First-principles data

Within r2SCAN ΔSCF, a Ga atom (with a share of the trapped electrons; neighbours O at 1.85, 1.90 and 1.92 Å; nearest metal Ga at 2.45 Å; 1.62 Å from the defect) at an O vacancy with one H 2.1 Å away (charge -1; as H on metal; the missing O was bonded to 3 Ga; the metals nearest to the vacant site are Ga at 1.5 Å, Ga at 1.6 Å, Ga at 2.1 Å, Ga at 3.2 Å and Zn at 3.3 Å) in amorphous oxide of Ga and Zn in the atomic ratio 5:1 (remark: not checked against measurements; a learned potential made the glass; metals trap two of the electrons; without the cell's charged background, about 0.2 eV higher per unit of positive charge) is found to have a Ga 2p BE shift vs. mean Ga BE of the defect-free film of -0.41 eV.